{"compound": "Mg-doped tetragonal (P42/nmc) ZrO₂ with Mg on 3.12% of cation sites and compensating vacancies on 1.56% of O sites", "system": "epitaxially strained to the (001) plane of the polar phase at -1% biaxial strain, in its own lowest-energy orientation, single Zr₃₁MgO₆₃ SQS", "method": "DFT (PBEsol)", "remark": "not checked against measurements", "average ion-clamped dielectric constant ε∞": 5.49}